Computed values

We ran rev-vdW-DF2 on interstitial fluorine just below the molybdenum (111) surface (1.9 F atoms/nm², lowest-energy site within 2.15 Å below the surface) and found that its vertical offset of F above the highest atoms of the clean substrate is -2.37 Å, its shortest F–Mo distance is 2.13 Å and its net Bader charge of F is -0.81 e.

We ran rev-vdW-DF2 on atomic F on the Si/Ti-terminated C54-TiSi2(131) surface (axes a < b < c, the most weakly bound atom of an adsorbed layer of 9.5 F atoms/nm² (7 per cell), with the others left on the surface, most stable site) (remark: metastable, as a structure with a displaced host atom lies lower) and found that its vertical offset of F above the highest atoms of the clean substrate is 1.60 Å, its shortest F–Si distance is 1.64 Å, its distance between F and its nearest F neighbour in the adsorbed layer is 2.56 Å and its net Bader charge of F is -0.82 e.

When atomic F on the Al/Ru-terminated RuAl(110) surface (the most weakly bound atom of an adsorbed layer of 5.3 F atoms/nm² (4 per cell), with the others left on the surface, most stable site) is calculated with rev-vdW-DF2, the vertical offset of F above the highest atoms of the clean substrate is 1.42 Å, the shortest F–Al distance is 1.92 Å, the distance between F and its nearest F neighbour in the adsorbed layer is 2.78 Å and the net Bader charge of F is -0.89 e.

We ran rev-vdW-DF2 on the TS for inward diffusion of F at Nb(110) (between the most favorable site in the first 2.15 Å below the surface and the most favorable one 2.15–4.3 Å down, 1.6 F atoms/nm²) and found that its vertical offset of F above the highest atoms of the clean substrate is -2.32 Å, its shortest F–Nb distance is 2.07 Å and its net Bader charge of F is -0.87 e.

We ran rev-vdW-DF2 on a single F-for-Al substitution in the terminating Al plane of NiAl(100) (remark: metastable, as the impurity lies over 1 eV lower away from the site) and found that its vertical offset of F above the highest atoms of the clean substrate is -0.71 Å, its off-centre displacement of the fluorine atom is 0.71 Å, its shortest F–Al distance is 1.94 Å, its shortest F–Ni distance is 2.35 Å, its net Bader charge of F is -0.88 e and its max. host atom displacement is 0.25 Å.